Calculated properties

r2SCAN+rVV10 gives the (11$\bar{2}$0) face of BiPd$_2$Sb [P$\bar{6}$m2] (4.2 Å slab) a near-Fermi-level density of states (DOS, window half-width ≈ 0.2 eV) of 0.549 states/eV per atom.